DFT results

formula  case  functional  r(Ge–O_phenolic) [Å]  min. bond length (Ge-OH) [Å]  longest Ge–O(hydroxide) bond length [Å]
[Ge(C6H5O)(OH)4]⁻(aq)  trigonal bipyramidal, singlet, ligand bound by 1 phenolic O; ligand, in any protonation state: phenolate  B3LYP-D4/C-PCM with no outer waters  1.945  1.817  1.872